Computed values

Li₂CdCl₄ in Cmmm; r2SCAN+rVV10; net magnetization 0.0 μ_B/atom